Computed values

Q: What does rev-vdW-DF2 give for the band of the C-C stretch of CH3 bonded to C (mixed with the C-C stretch of CH2 bonded to C and Si; one mode per cell) at the reacting site after the step O-H* + Si(nPr)Cl3 → O-Si(nPr)Cl2* + HCl on hydroxylated m-HfO₂(-111) with 2.3 terminal and 2.3 bridging OH groups per nm² (lateral cell size 1.3 nm²) (remark: such values missed their lab check in r2SCAN+rVV10; the product may have lower forms)?
A: The band position (harmonic approximation) is 1022 cm-1.

Q: What does PBEsol give for the band of the bend of OH bonded to Si (the higher in wavenumber of 2 such; one mode per cell) at the reacting site after the step Ge-O-H* + Hf(NMe2)4 → Ge-O-Hf(NMe2)3* + HNMe2 (earlier: GeCl4 binds at O-H and loses Cl as HCl, then H2O replaces the grafted group's Cl with OH, releasing HCl (three times)) on α-cristobalite SiO₂(101) slab bearing 4.9 single silanols (≡Si-OH) per square nanometer of surface (lateral cell size 1.6 nm²) (remark: such values missed their lab check in r2SCAN+rVV10; the product may have lower forms)?
A: The band position (harmonic approximation) is 1111 cm-1.

Task: estimate the r2SCAN+rVV10 result for the band of the Al-C stretch of CH3 bonded to Al (one mode per cell) at the reacting site after the step AlMe2(OiPr) → AlMe(OiPr)* + Me* on bare Ru(0001) (1.0 nm² cell) (remark: such values missed their lab check in r2SCAN+rVV10; the product may have lower forms).
Answer: band position (harmonic approximation) 648 cm-1 and harmonic frequency with H replaced by D 608 cm-1

Q: What does RPBE at r2SCAN's lattice give for a complex of O-site N and La-site Al (N_O–Al_La) in A-La₂O₃ (charge +4, at a 4-fold site of O, C1 symmetry, local vibrational mode: the highest of 6) (remark: its lab check passed, but had no case like this)?
A: The harmonic wavenumber ν̃ is 1135 cm-1.